vdW-DF-C09 predicts that the (10-11) facet of ilmenite-type ZnSnO3 (d_slab = 8.7 Å) has an electron affinity of 5.3 eV. r2SCAN+D3(BJ) predicts that a free-standing 2D crystal of Mo5Se9Te [Cm] (N = 2 layers) (remark: doubtful) has an electron affinity of 4.3 eV. HSE predicts that the (10-10) facet of KBiS2 [P-3m1] (d_slab = 10.5 Å) has an electron affinity of 3.1 eV. r²SCAN gives the (100) surface of Cd2HgS2Te [I-4m2] (8.6 Å film) an electron affinity of 4.4 eV. r2SCAN+rVV10 predicts that the (0 1 0) facet of Fe2P2O7 [C2/m] (d_slab = 4.0 Å) has an electron affinity of 3.8 eV. HSE12 gives the (11-20) facet of CaAlSiH [P3m1] (d_slab = 4.1 Å) an electron affinity of 3.2 eV. r²SCAN gives the (001) surface of BeTl2GeTe4 [I-42m] (6.5 Å film) an electron affinity of 4.4 eV. r2SCAN+D4 gives a free-standing 2D crystal of LaI3 [Cmcm] (N = 3 layers) an electron affinity of 3.9 eV. r²SCAN predicts that a free-standing 2D crystal of SnGeO3 [R-3] (1 monolayer) has an electron affinity of 1.7 eV. TM gives a (010)-cut slab of KLi2Sb (slab thickness of about 14 Å, indexed in the ordered cell, Li atoms nearest the surface replaced with Ag) an electron affinity of 2.7 eV. r²SCAN gives the (0 0 1) facet of BiGaO3 [P2_1/c] (d_slab = 11.3 Å) an electron affinity of 2.6 eV. r²SCAN predicts that the (11-20) facet of KCaBiI6 [P312] (d_slab = 7.9 Å) has an electron affinity of 4.1 eV. HSE12s predicts that the (001) surface of BaH4O2Br2 [C2/c] (7.6 Å film) has an electron affinity of 1.7 eV. HSE06+D3(BJ) predicts that a free-standing 2D crystal of Hf4VS8Se2 [Cm] (1 monolayer) (remark: doubtful: the reference from which the result counts may be unsound) has an electron affinity of 5.6 eV. DFT-LDA gives the (1 0 0) facet of Ca2Pb [Pnma] (d_slab = 14.7 Å) an electron affinity of 2.6 eV. r²SCAN gives the (1 1 0) facet of LiBi3O4At2 [Amm2] (d_slab = 4.0 Å) an electron affinity of 3.1 eV.